First-principles data

| crystal | symmetry | system | functional | remark | result |
|---|---|---|---|---|---|
| Sb5 Sc6 Se1 | C2/m | neutral oxygen at an interstitial site, 36-atom cell, μ_i = μ_i(pure element) | DFT (r2SCAN) | - | defect formation energy -2.63 eV |
| Co1 Hf1 In5 | P4/mmm | cadmium-on-indium substitution (12-fold site), 1-in-20 replacement | hybrid DFT (HSE06) | - | substitution energy -0.30 eV |
| iridium monoboride(100) surface | Cmcm | d_slab = 6.0 Å | r²SCAN+SOC | - | work function 4.97 eV |
| BaInGa2Ge | C2 | - | hybrid DFT (HSE06) | - | density of states within about 0.2 eV of the Fermi level 0.214 states/eV per atom |
| InSb5Te9 | P1 | neutral Sb interstitial, 30-atom cell, from the pure elements | HSE06+D3(BJ) | doubtful: it includes the strain energy of another functional's geometry | defect formation energy 1.60 eV |
| Mg1 O4 Ti2 | R3m | nitrogen-on-oxygen substitution (site 4 of 4), 1-in-16 replacement | r²SCAN+D3(BJ) | - | density of states within about 0.4 eV of the Fermi level 0.426 states/eV per atom |
| Cu1 Ni3 Ti2 | P-3m1 | neutral copper monovacancy, 36-atom cell, μ_i = μ_i(pure element) | DFT-LDA | doubtful: it includes the strain energy of another functional's geometry | defect formation energy 1.99 eV |
| Ni3 Pt1 Zn4 | Pmmm | neutral hydrogen at an interstitial site, periodic cell with 32 atoms | DFT (r2SCAN) | - | largest shift of a host atom 0.148 Å |